Computed values

An O atom (bonded to 2 In and 1 Zn; 3.45 Å from the defect) at interstitial H (charge +1; as a hydroxyl; nearest metals In at 2.5 Å, In at 2.7 Å, In at 2.7 Å, Ga at 2.7 Å and Ga at 2.8 Å) in amorphous InGaZnO4 was studied in r²SCAN (remark: not checked against measurements; a learned potential made the glass; without the cell's charged background, about 0.2 eV higher per unit of positive charge; with the core hole its sign may differ), where its initial-state O 1s core-level binding energy shift relative to the O average in the defect-free film equals -0.19 eV and its initial-state O 1s core-level binding energy shift relative to the same atom in the defect-free structure equals 0.19 eV. Substitutional Li (LiMo) in molybdenum [Im-3m] was studied in PBEsol + defect scattering theory, where its residual resistivity increase per at.% of defects, dilute limit equals 3.99 μΩ cm per at.%. A freestanding [100]-oriented nanowire, 1.21 nm in diameter, of metallic rhodium [Fm-3m] (32 atoms per unit cell) was studied in RPBE on rescaled r2SCAN geometries (remark: not checked against measurements), where its energy per atom relative to the bulk crystal at 0 K equals 0.654 eV atom⁻¹ and its (E − E<sub>bulk</sub>)/A at 0 K (A the nominal surface area) equals 2.25 J/m². The band of the O-H stretch of OH bonded to Hf (one mode per cell) at the reacting site after the step Hf-O-H* + HfCl4 → Hf-O-HfCl3* + HCl (earlier: HfCl4 binds at O-H and loses Cl as HCl, then H2O replaces the grafted group's Cl with OH, releasing HCl (three times)) on α-cristobalite SiO2(101) with 4.9 single silanols per nm² (1.6 nm² cell) was studied in r2SCAN+rVV10 (remark: not checked against measurements; the product may have lower forms), where its integrated IR absorption intensity per cell, polarised along the surface normal equals 35 km/mol. Within RPBE + a wind-force scattering model, the vacancy-mediated Si self-diffusion jump in titanium disilicide [Fddd] (d = 2.79 Å, Δr = (0.5, -0.18, 0) in fractional coordinates, a < b < c setting) (remark: the same calculation in r2SCAN missed its lab check; its sign is often wrong in transition metals) is found to have an electron-wind coefficient K = Z*<sub>wind</sub> ρ for current along the jump (negative for a push along the electron flow) of -272 μΩ cm. gaseous Zr(iPr)(OMe)3⁺ (doublet, cation of: isopropyltrimethoxozirconium) was studied in ωB97X-D3(BJ), where its Hirshfeld atomic charge of Zr equals 0.88 e, its Hirshfeld charge q(iPr) equals 0.46 e, its q<sub>Hirshfeld</sub> per OCH₃ ligand equals -0.11 e, its unpaired spin population on zirconium from Hirshfeld analysis equals 0.15, its Hirshfeld spin population on the isopropyl ligand equals 0.83 and its integrated Hirshfeld spin density on each methoxo ligand equals 0. the gas-phase dissociation InMe2(NEt2) → InMe(NEt2) + CH3 was studied in ωB97M-V//ωB97X-D3(BJ) (remark: not checked against measurements), where its BDE at 0 K equals 2.76 eV. Within r2SCAN+rVV10, an MFM capacitor at V = 0 (film: Pca21 Hf<sub>0.5</sub>Zr<sub>0.5</sub>O<sub>2</sub> (001), both electrodes: Cu (110)) (8 cation planes thick, ordered alloy, fcc Cu strained to fit the film, abrupt single-domain model, polarization counted from cubic fluorite, at the interface that the polarization points away from) (remark: not checked against measurements) is found to have an areal density of contacts between oxygen in the film and copper in the electrode of 13.3 per nm², a closest O(film)···Cu(electrode) contact of 1.96 angstrom, an average contact length d<sub>avg</sub> from oxygen in the film to copper in the electrode of 2.03 angstrom, an areal density of contacts between hafnium in the film and copper in the electrode of 9.5 per nm², a closest Hf(film)···Cu(electrode) contact of 2.77 angstrom and an average contact length d<sub>avg</sub> from hafnium in the film to copper in the electrode of 3.25 angstrom.